DFT results

Compound, Symmetry, Case, Theory, Remark, Largest wavenumber from the one-atom partial Hessian (rest of the lattice frozen) [cm^-1], Einstein wavenumber along the intermediate principal axis (all other atoms fixed) [cm^-1], Single-atom vibrational frequency in the softest direction with all other atoms frozen [cm^-1]
diamond cubic Si, "Fd-3m, no. 227", "interstitial F next to a S substitutional, charge 0, C1 but nearly Cs symmetry, atom: the defect's S, with 3 Si and 1 F as neighbours", r²SCAN, a nearby empty level may soften the modes too much, 274, 267, 249